First-principles data

PET-OMat-S (machine-learned potential) run on monoclinic Sn6SSe2Te3 (C2/m) finished: K0 = 45 GPa